Calculated properties

InO2Sb (space group No. 194)
functional: SevenNet-0 (machine-learned potential)
formation energy: -1.17 eV/atom

F2Mn2OSr2Te2 (space group No. 139)
functional: r²SCAN
remark: without LO-TO splitting
highest zone-center phonon: 350 cm-1

Al3As7Ga2Sb2 (space group No. 160)
functional: GFN1-xTB (tight binding)
volume: 24.3 Å³/atom

B7Bi3P2Sb2 (space group No. 160), at 5 GPa
functional: HSE
volume: 16.3 Å³/atom